Compound, Symmetry, Case, Method, Remark, Result
reduced-density amorphous InGaZnO4 (ρ = 4.75 g cm⁻³), -, "O atom (bonded to 1 In and 2 Zn; 3.27 Å from the defect) at an O vacancy holding one H (charge +1; as H on metal; the missing O was bonded to 2 In and 1 Ga; nearest metals Ga at 1.9 Å, In at 2.4 Å, In at 2.9 Å, Zn at 3.3 Å and Zn at 4.0 Å)", LAK on r2SCAN geometries, such values missed their lab check; a learned potential made the glass, ¹⁷O quadrupolar coupling constant C_Q 5.33 MHz
Cl-terminated Si(111) (one Cl per surface Si atom), -, "recoil ejection of SiCl from the surface, kick 25° from the outward normal at a random open azimuth to the group SiCl as a whole, which has 3 Si-Si bonds to the surface and whose Si lies 2.06 Å below the highest atom, 1.15 nm² cell at 0 K", r2SCAN molecular dynamics, not checked against measurements, estimated outward kinetic energy Ek retained by SiCl after ejection by a recoil of 9.819 eV 0.36 eV
SiCl4 adsorbed on GaN(10-10) with one OH on each top Ga and one H on each top N, -, "coverage 1.01 per nm², reacted: split into SiOHCl3 (with OH from the surface, unbound) and Cl (on Ga), 1 Si-Cl bond opened", RPBE-D3//r2SCAN+rVV10, not checked against measurements; other products may be lower, reactive adsorption energy E_ads vs. gas-phase adsorbate (more negative = stronger binding) -1.50 eV
reaction Rh(CH2CHCH2)3(g) + 1/2 [Al(N(CH3)2)3]2(g) → RhAl(s) + 3 CH3CHCH2(g) + 3 HCN(g) + 3 CH4(g), -, -, ωB97M(2) with measured sublimation enthalpies and rev-vdW-DF2's formation energy of the solid, the same calculation in ωB97M-V missed its lab check, reaction enthalpy at 298 K 0.61 eV
reaction LuBr3(g) + e⁻ → LuBr2⁺(g) + Br(g) + 2e⁻, -, -, CCSD(T)//ωB97X-D3(BJ), not checked against measurements, thermodynamic threshold (T = 0 K) 11.42 eV
AuMe3(PMe3) adsorbed on α-cristobalite SiO2(101) with 4.9 single silanols per nm², -, "coverage 0.61 per nm², intact", ωB97M-V//r2SCAN+rVV10, the same calculation in r2SCAN+rVV10 missed its lab check, binding energy to the surface (negative if bound) -1.02 eV
gaseous MgH(OMe), -, name: hydrido(methoxo)magnesium, CCSD(T)//ωB97X-D3(BJ), not checked against measurements, vertical ionization energy 9.77 eV; IE_ad 9.30 eV; EA (adiabatic) 0.18 eV; E(neutral) − E(anion) at the anion's equilibrium geometry 0.75 eV
amorphous In-Ga-Zn-O (In:Ga:Zn = 1:1:4), -, "Zn atom (with a share of the trapped electrons; neighbours O at 1.96, 2.05 and 2.18 Å; nearest metal Zn at 2.57 Å; 1.5 Å from the defect) at an O vacancy (charge 0; the missing O was bonded to 1 In and 3 Zn; nearest metals Zn at 1.5 Å, Zn at 1.7 Å, In at 1.9 Å, Zn at 2.5 Å and Zn at 3.6 Å)", r2SCAN meta-GGA, not checked against measurements; a learned potential made the glass; with the core hole its sign may differ, "initial-state contribution to the Zn 1s binding energy shift from the average over Zn atoms in the defect-free film 0.92 eV; ΔEB(Zn 1s, initial state) with respect to the same site in the defect-free cell 0.95 eV"
TiC, #225, "H bound to the Ti vacancy, H next to 5 Ti, host C displaced off the lattice sites, including the vacancy's formation, H taken from H2 gas, removed Ti referred to the pure element", RPBE on rescaled r2SCAN geometries, not checked against measurements, E_sol (no ZPE) 4.76 eV; solution energy including r2SCAN zero-point energy 4.79 eV
beta-Si3N4, #176, "Hg_{Si} center, net spin 1 μB at charge -1 and 0 μB at charge -2", DD-r2SCAN, such values missed their lab check, "photon energy of vertical emission on electron capture at charge -1, if radiative 4.24 eV; Franck-Condon photoionization energy for electron release from charge -2 5.48 eV; vertical emission energy for recombination of a valence band hole with the defect in charge state -2 1.47 eV; vertical photoionization energy for hole emission from charge state -1 2.71 eV"
SiI adsorbed on Si-terminated hexagonal MoSi2(10-11), -, -, optB88-vdW//rev-vdW-DF2, the same calculation in rev-vdW-DF2 missed its lab check, E_f [SiH4(g)/HI(g)/H2(g) reference] -1.70 eV
the gas-phase dissociative ionization e⁻ + Ni(dmamp) → Ni + dmamp⁺ (rearranged) + 2 e⁻, -, dmamp: 1-dimethylamino-2-methyl-2-propoxo, B2GP-PLYP-D3(BJ)//ωB97X-D3(BJ), not checked against measurements; the double hybrid and the other functionals disagree; spin-contaminated; an electronic state is unsure, thermodynamic threshold (T = 0 K) 7.31 eV